Compound & Case & Functional & Remark & Result \\
\hline
Cl-transfer step from adsorbed SiCl2CH3 to the Ru(0001) surface, SiCl2CH3* → SiClCH3* + Cl* & - & r2SCAN+rVV10//rev-vdW-DF2 & the same calculation in rev-vdW-DF2 missed its lab check & activation barrier from the adsorbed reactant 0.09 eV \\
surface reaction Zn(C2H5)2_ads → Zn(C2H5)_ads + C2H5_ads over Mo(110) & - & rev-vdW-DF2 & this method missed its lab check; the saddle has no imaginary mode on a rigid slab; it probably has a faster way to split & activation barrier from the adsorbed reactant 0.04 eV; energy of the transition state relative to the gas-phase reactant -1.65 eV \\
reaction Rh(acac)(CO)2* → Rh(acac)(CO)* + CO* on Rh(111) precovered with 3.8 NH per nm² & 1.57 nm² cell, acac: acetylacetonate & optB88-vdW//rev-vdW-DF2 & the same calculation in rev-vdW-DF2 missed its lab check on clean surfaces' barriers & activation barrier from the adsorbed reactant 0.40 eV; energy of the transition state relative to the gas-phase reactant -2.51 eV; energy of the transition state less that on the clean surface, both relative to the gas 0.51 eV \\